Computed values

AgSbTe3 [R-3m] by r2SCAN+rVV10 → mean atomic volume 28.6 Å3/atom
ScAlO3 [P-6m2] by DFT-r2SCAN → bulk elastic modulus 212 GPa [measured: ScAlO3 (orthorhombic perovskite, Pnma): bulk modulus 232 GPa (298 K)]
Mg5B6O2 [R-3m] by DFT-r2SCAN → bulk elastic modulus 155 GPa
CuSbTeSe [Pnma], temperature: 300 by r2SCAN+rVV10 → c-axis phonon thermal conductivity κph at T = 300 K (Boltzmann transport equation, r²SCAN meta-GGA) 1.00 W/m-K
CsUO3 [Pm-3m] by DFT-r2SCAN → calculated density 8.24 g/cm^3, formation energy ΔEcp relative to the most competing phases -12 meV/atom, atomisation energy per atom 6.04 eV atom⁻¹
AgSe [F-43m] by DFT-r2SCAN → degree of current spin polarization (negative when minority-spin dominated) 0.00 %, lowest intraband plasma frequency over all polarization directions 5.17 eV, largest plasma energy ħω_p along any direction 5.17 eV, ρ × λ 10.3 10⁻¹⁶ Ω m², ρλ along the best axis 10.3 10⁻¹⁶ Ω m², ρλ along the worst axis 10.3 10⁻¹⁶ Ω m²
In5F12 [Im-3], (1 0 0) surface plane by r2SCAN+rVV10 → surface energy 0.32 J/m^2
Li3ScTi4Co2Ni3Ge5 [C2], temperature: 600, bands: hse06, carriers: holes, doping: 21 by strained cells' stresses (r2SCAN+rVV10) → longitudinal modulus used as AMSET input 271 GPa
SnBiSb2 [R-3m] by r2SCAN+rVV10 → calculated Eg 0.00 eV
RhTa9O24 [P1] by r2SCAN+rVV10 → calculated density 8.83 g/cm^3, formation energy ΔEcp relative to the most competing phases 14 meV/atom, atomisation energy per atom 7.35 eV atom⁻¹
ZrAl3C3 [P6_3/mmc] by DFT-PBEsol → calculated density 4.26 g/cm^3, formation energy ΔEcp relative to the most competing phases 15 meV/atom, DOS(EF) 0.14 per eV per atom
BiS2 [C2/m], (0 0 1) surface plane by r2SCAN+rVV10 → surface energy 0.31 J/m^2
TlNdTe2 [R-3m] by r2SCAN+rVV10 → mean atomic volume 35.9 Å3/atom
ZrAlAs [P4/nmm] by DFT-r2SCAN → formation energy per atom -0.70 eV atom⁻¹
Th2Hf2P2O5 [I4/mmm] by DFT-r2SCAN → formation energy per atom -3.10 eV atom⁻¹
LuZrPd6 [Fm-3m] by DFT-r2SCAN → rigidity modulus 81 GPa, tensile modulus 209 GPa